Computed values

amorphous InGaO_x (In/Ga = 1/2), O atom (bonded to 3 Ga; 3.03 Å from the defect) at an O vacancy (charge 0; the missing O was bonded to 1 In and 2 Ga; nearest metals Ga at 1.6 Å, Ga at 1.7 Å, In at 2.2 Å, In at 3.3 Å and Ga at 3.5 Å)
functional: LAK on r²SCAN geometries
remark: such values missed their lab check; a learned potential made the glass
quadrupole coupling C_Q of ¹⁷O: 5.62 MHz

free-standing ZrO₂ slab (parent phase: non-polar orthorhombic Pbcn, orientation: (111), cation layers: 4), indices defined for lattice constants 5.0, 5.6, 5.2 Å, nothing adsorbed
functional: one-shot HSE06 on r²SCAN+rVV10 orbitals and geometries
remark: not checked against measurements; the Pbcn crystal isn't quite a minimum; it may have no barrier to the lower form; only metastable; the k-mesh can miss a band edge
electron affinity (from the bulk band edge, mean of both faces): 1.94 eV

decomposition of surface-bound SiCl₂F to SiClF* and Cl* on Ru/Si-terminated CsCl-type RuSi (110)
functional: rev-vdW-DF2
remark: not checked against measurements
reaction energy (each species adsorbed separately): 0.43 eV

amorphous InZnO_x (In/Zn = 1/1), In atom (bonded to 5 O; 3.14 Å from the defect) at an O vacancy holding one H (charge +1; as H on metal; the missing O was bonded to 2 In and 1 Zn; nearest metals In at 2.0 Å, Zn at 2.1 Å, In at 2.2 Å, In at 3.1 Å and Zn at 3.7 Å)
functional: r²SCAN
remark: not checked against measurements; a learned potential made the glass; without the cell's charged background, about 0.2 eV higher per unit of positive charge; with the core hole its sign may differ
initial-state In 1s binding-energy shift (relative to its element's mean in the defect-free film): -0.08 eV
initial-state In 1s binding-energy shift (relative to the same atom without the defect): 0.10 eV

θ-Al2O3 (space group C2/m), interstitial As, in the lowest form on its migration path
functional: r²SCAN
remark: a rival form or path lies close; not checked against measurements
relaxation volume (charge -1, Fermi level at the valence band top): 27.7 Å³
relaxation volume (charge -1, Fermi level at the conduction band bottom): 20.5 Å³

MoO₂Cl₂ on θ-TaN(0001) carrying a complete NH overlayer in the lattice sites of the next N layer, undissociated, 1.12 molecules/nm²
functional: r²SCAN+rVV10
remark: an idealized termination
deformation energy of the surface: 0.03 eV
deformation energy of the adsorbate: 0.14 eV
interaction energy of the deformed adsorbate and surface: -1.09 eV
nonlocal dispersion term of the adsorption energy: -0.31 eV
zero-point energy change on adsorption: -0.01 eV
highest harmonic wavenumber of the adsorbate: 950 cm-1

amorphous InGaO_x (In/Ga = 1/1), In atom (neighbours O at 2.02, 2.05, 2.17, 2.28 and 2.49 Å; nearest metal Ga at 3.18 Å; 1.97 Å from the defect) at an O vacancy (charge +1; the missing O was bonded to 3 In; nearest metals In at 2.0 Å, In at 2.1 Å, In at 2.5 Å, Ga at 3.4 Å and In at 3.4 Å)
functional: r²SCAN
remark: not checked against measurements; a learned potential made the glass; this method's Ga and In couplings were 30 to 70% too small in two measured radicals; the isotropic part lacks core polarization; this form is never the stable one in HSE06
isotropic ¹¹⁵In hyperfine coupling: 515 MHz
principal ¹¹⁵In hyperfine value (smallest in size): 481 MHz
principal ¹¹⁵In hyperfine value (middle in size): 490 MHz
principal ¹¹⁵In hyperfine value (largest in size): 576 MHz

Mo thermal ALD process Mo(PF₃)₆/HI/H₂ on Mo(110), doses: 10 Pa for 2 s then 100 Pa for 10 s then 100 Pa for 10 s, with 5 s purges
functional: a mean-field microkinetic model on optB88-vdW//rev-vdW-DF2 (worse than guessing on published processes)
remark: this model missed its lab check; no growth of Mo; that may be false, as this functional puts deposition too far uphill
net Mo growth per cycle (200 °C): 0.00 atoms/nm²
net Mo growth per cycle (300 °C): 0.00 atoms/nm²
net Mo growth per cycle (400 °C): 0.00 atoms/nm²

the reaction MoO(OH)Br2* + H* → MoOBr2* + H2O* on Si-terminated Mo3Si(110)
functional: harmonic transition-state theory on rev-vdW-DF2
remark: this method missed its lab check on barriers
log10 of the forward rate constant in s⁻¹ (200 °C, per site at unit coverages): -2.4
log10 of the forward rate constant in s⁻¹ (300 °C, per site at unit coverages): 0.5
log10 of the forward rate constant in s⁻¹ (400 °C, per site at unit coverages): 2.5
log10 of the backward rate constant in s⁻¹ (300 °C, per site at unit coverages): 2.1

(0001) face of beta-Si₃N₄ covered with 6.0 OH and 6.0 NH per nm², ordered monolayer of the aminosilane C8H21NSi (O-H* + R-SiMe2(NMe2) → O-SiMe2R* + HNMe2, R = butyl), grafting density 2 molecules/nm², 1 per simulation cell
functional: r²SCAN+rVV10 on rev-vdW-DF2 geometries
remark: this kind of calculation missed its lab check; such changes were mostly too negative
change in work function on coating (the step in the vacuum level, with no band bending): -1.11 eV

the reaction cyclo[CH(O)CH2CH2CHCHCH2CH2CH]* → cyclo[CCH2CH2CHCH(O)CH2CH2CH]* + H* on Ir(211)
functional: optB88-vdW//rev-vdW-DF2
remark: the same calculation in rev-vdW-DF2 missed its lab check
activation barrier from the adsorbed reactant: 0.17 eV

isolated system of two neutral selenium atoms, state: lowest found, ratio: interaction energy / unscreened nuclear repulsion energy
functional: scalar-relativistic r²SCAN
remark: not checked against measurements
screening function (0.6 Å apart): 0.0378
screening function (0.7 Å apart): 0.0244
screening function (0.8 Å apart): 0.0162
screening function (0.9 Å apart): 0.0112
screening function (1 Å apart): 0.00796
screening function (1.1 Å apart): 0.00569

amorphous In-Ga-Zn oxide (In:Ga:Zn = 1:1:4), O atom (bonded to 4 Zn; 3.13 Å from the defect) at an O vacancy (charge +2; the missing O was bonded to 1 In, 1 Ga and 2 Zn; nearest metals Ga at 2.0 Å, Zn at 2.1 Å, Zn at 2.6 Å, In at 2.7 Å and Zn at 3.2 Å)
functional: r²SCAN
remark: not checked against measurements; a learned potential made the glass; includes a lasting rearrangement of the glass; without the cell's charged background, about 0.2 eV higher per unit of positive charge; with the core hole its sign may differ
initial-state O 1s binding-energy shift (relative to its element's mean in the defect-free film): 0.15 eV
initial-state O 1s binding-energy shift (relative to the same atom without the defect): 0.39 eV

Al-doped monoclinic ZrO₂ (P21/c) with Al on 12.5% of cation sites and charge-compensating vacancies on 3.12% of O sites, zero stress, one Zr₂₈Al₄O₆₂ special quasirandom structure (SQS)
functional: r²SCAN+rVV10
remark: not checked against measurements
Hill bulk modulus: 172 GPa
Hill shear modulus: 87 GPa

MoBr(CO)₃⁺ → Mo(CO)₃⁺ + Br (gas phase)
functional: ωB97M-V//ωB97X-D3(BJ)
remark: not checked against measurements
dissociation energy at 0 K: 2.72 eV

clean Ru(0001) surface, reaction Hf(NMe2)4 → C8H23HfN4* + H* (by C-H scission; Hf(NMe2)4 = tetrakis(dimethylamido)hafnium) at a full inhibitor layer of butanethiol (bound by BuSH → C4H9S* + ½ H2; 5.7 per nm²), less one molecule per cell,, simulation cell cross-section 1.57 nm²
functional: r²SCAN+rVV10
remark: not checked against measurements; a product has no bond to the surface, and might desorb
reaction energy (from the separated reactants to the adsorbed products): 0.46 eV